Simulation summary

Calculations on a N–Ti defect pair (N_O–Ti_Hf) in tetragonal HfSiO₄ (hafnium silicate) [I4₁/amd, tetragonal] (charge 0, spin 1/2, about Cs symmetry, nucleus: Ti with 7 O at 2.01 to 2.27 Å and 1 N at 2.06 Å, part of the defect, 2.06 Å from the atom with the most spin) with DD-PBE0 on HSE06 geometries yield a Voronoi atomic spin population ρ of -0.022 electrons. Calculations on Ga on Zr's site next to a vacancy of O in monoclinic ZrO2 [P21/c] (charge 0, spin 1/2, on the O site with 3 Zr at a mean 2.09 Å, about C1 symmetry, nucleus: Zr with 6 O at 2.04 to 2.26 Å, with the most spin) with HSE06 (remark: this charge is never the stable one) yield a Voronoi atomic spin population ρ of 0.296 electrons, a site-projected net spin of s character (PAW sphere) of 0.028 electrons, a site-projected net spin of p character (PAW sphere) of 0.006 electrons, a d contribution to the site's PAW-sphere spin magnetisation of 0.119 electrons and a Nf↑ − Nf↓ in the atom's PAW sphere of 0.001 electrons. Calculations on Ca on Hf's site next to interstitial Cu in monoclinic HfO2 [P21/c] (charge +2, spin 1/2, about C1 symmetry, nucleus: Hf with 7 O at 2.05 to 2.21 Å, 3.54 Å from the atom with the most spin, mean of 2 alike) with HSE06 yield a Voronoi atomic spin population ρ of -0.004 electrons and a d contribution to the site's PAW-sphere spin magnetisation of -0.004 electrons. With HSE06, we obtain for an Al–Li defect pair (Al_Si–Liᵢ) in low quartz (silica) (charge -1, spin 1/2, about C1 symmetry, nucleus: Si with 4 O at 1.65 to 1.73 Å, with the most spin) (remark: this charge is never the stable one) a Voronoi atomic spin population ρ of 0.316 electrons, a site-projected net spin of s character (PAW sphere) of 0.041 electrons, a site-projected net spin of p character (PAW sphere) of 0.059 electrons and a d contribution to the site's PAW-sphere spin magnetisation of 0.027 electrons. With r2SCAN on HSE06 geometries, we obtain for B on C's site next to P on Si's site in 4H-SiC [P63mc] (4H polytype, charge +1, spin 1/2, on the quasi-cubic site of C and the quasi-cubic site of Si, about C1 symmetry, nucleus: C with 4 Si at 1.87 to 1.89 Å, 3.14 Å from the atom with the most spin) a Voronoi atomic spin population ρ of 0.026 electrons. With DD-PBE0 on HSE06 geometries, we obtain for a P–vacancy defect pair (P_In–Va_In) in InP (indium phosphide) (charge 0, spin 1/2, about Cs symmetry, nucleus: P with 3 In at 2.55 to 2.56 Å, with the most spin) (remark: a lower, rearranged state exists) a Voronoi atomic spin population ρ of 0.692 electrons. With HSE06, we obtain for an Ag-on-Si substitution (Ag_Si) in β-silicon nitride [P6₃/m, hexagonal] (charge 0, spin 3/2, about Cs symmetry, nucleus: Ag with 4 N at 1.97 to 2.05 Å, part of the defect, 1.97 Å from the atom with the most spin) a Voronoi atomic spin population ρ of 0.721 electrons, a site-projected net spin of s character (PAW sphere) of -0.012 electrons, a site-projected net spin of p character (PAW sphere) of 0.033 electrons, a d contribution to the site's PAW-sphere spin magnetisation of 0.658 electrons and a Nf↑ − Nf↓ in the atom's PAW sphere of 0.004 electrons. Calculations on the Mn interstitial (Mnᵢ) in zincblende GeSi (an ordered alloy, charge 0, spin 3/2, about C3v symmetry, nucleus: Si with 4 Ge at 2.38 to 2.43 Å and 1 Mn at 2.53 Å, 2.53 Å from the atom with the most spin) with DD-PBE0 on HSE06 geometries (remark: the ground state is unsure) yield a Voronoi atomic spin population ρ of 0.032 electrons.